Computed values

Be-Sn co-doped h-BN-like AlN (12.5% Be, 12.5% Sn of cation sites), constrained to be planar, stress-free, Al36Be6Sn6N48 SQS supercell, one configuration by r²SCAN+rVV10 => average Bader charge of Al 2.52 e, average Bader charge of Sn 2.17 e, average Bader charge of Be 1.74 e, average Bader charge of N -2.38 e
Ca-Hf co-doped h-BN-like AlN (8.33% Ca, 8.33% Hf of cation sites), constrained to be planar, epitaxially strained to the (0001) plane of the wurtzite phase at -1% biaxial strain, single Al40Ca4Hf4N48 SQS by r²SCAN+rVV10 => average Bader charge of Al 2.52 e, average Bader charge of Ca 1.35 e, average Bader charge of Hf 2.34 e, average Bader charge of N -2.40 e
zinc blende AlN co-doped with 25% Be and 25% Hf on the cation sites, stress-free, Al24Be12Hf12N48 SQS supercell, one configuration by r²SCAN+rVV10 => average Bader charge of Al 2.48 e, average Bader charge of Hf 2.29 e, average Bader charge of Be 1.73 e, average Bader charge of N -2.25 e
polar orthorhombic ZrO2 (space group 29) with cation-site Al at 12.5% and compensating O vacancies on 3.12% of the O sublattice, ε_xx = ε_yy = 0% referred to the polar phase's (001) plane, this phase's own lowest-energy orientation, one SQS realization, Zr28Al4O62 by r²SCAN+rVV10 (remark: the best-oriented polar phase is strongly distorted) => average Bader charge of Al 2.59 e, average Bader charge of Zr 2.68 e, average Bader charge of O -1.38 e
zinc blende AlN co-doped with 4.17% B and 4.17% Lu on the cation sites, stress-free, Al44B2Lu2N48 SQS supercell, one configuration by r²SCAN+rVV10 => average Bader charge of Al 2.49 e, average Bader charge of Lu 1.90 e, average Bader charge of B 2.15 e, average Bader charge of N -2.45 e